First-principles data

Compound, Case, Method, Remark, Solute contribution to the specific grain boundary resistance [fΩ m²], Specific resistance (resistance × area) [fΩ m²], Mean electron reflection probability [%], Landauer G/A [×10¹⁵ S/m²]
Ta at the Σ11 (332)[1-10] symmetric tilt grain boundary in fcc Cu, "substitutional (Cu replaced), solute loading 3.34 atoms per nm²", LAK + Landauer transport, the same calculation in r2SCAN missed its lab check on pure metals' clean boundaries; may not be converged, 0.293, 0.479, 35.0, 0.7293
Ni-doped (20-21)[1-210] symmetric tilt grain boundary in hcp Ru, "substitutional (Ru replaced), solute loading 4.18 atoms per nm²", PBEsol + Landauer transport, the same calculation in r2SCAN missed its lab check on pure metals' clean boundaries; may not be converged, 0.235, 0.707, 51.4, 0.7271
Ti at the Σ3 (112)[1-10] symmetric tilt grain boundary (coherent twin) in bcc W, "substitutional (W replaced), solute loading 2.71 atoms per nm²", r²SCAN + Landauer transport, this method missed its lab check on pure metals' clean boundaries; the solute hardly binds there; the solute's site lies off the boundary plane; may not be converged, 0.149, 1.14, 48.9, 0.4276
Cl at the Σ5 (001) twist grain boundary in fcc Ir, "substituting for Ir, 1.35 solute atoms per nm²", PBEsol + Landauer transport, the same calculation in r2SCAN missed its lab check on pure metals' clean boundaries; may not be converged, 0.057, 0.658, 57.3, 0.8711